Q: What does ωB97M-V//ωB97X-D3(BJ) give for gaseous N2F2 (name: difluorodiazene)?
A: The F 2p character of the added electron's orbital in the dissociated anion is 87 %, the N 2p character of the added electron's orbital in the dissociated anion is 10 % and the √⟨r²⟩ for the orbital holding the added electron in the fragmented anion is 2.4 angstrom.

Task: estimate the ωB97M-V//ωB97X-D3(BJ) result for gaseous CH2FCHF (name: 1,2-difluoroethyl radical).
Answer: F 2p character of the added electron's orbital in the dissociated anion 86 %, C 2p character of the added electron's orbital in the dissociated anion 10 % and √⟨r²⟩ for the orbital holding the added electron in the fragmented anion 1.3 angstrom